Within HSE06 hybrid DFT, a nearest-neighbor Ge_Si–C_O pair in α-quartz silica [P3221, No. 154] (ground-state configuration in each charge state) (remark: the supercell may bias an open shell's anisotropy; not checked against measurements) is found to have a lowest principal value of the elastic dipole (positive if it expands the crystal) (charge -1, Fermi level at the valence band top) of -0.5 eV, a middle principal value of the elastic dipole (positive if it expands the crystal) (charge -1, Fermi level at the valence band top) of 1.3 eV and a highest principal value of the elastic dipole (positive if it expands the crystal) (charge -1, Fermi level at the valence band top) of 6.3 eV.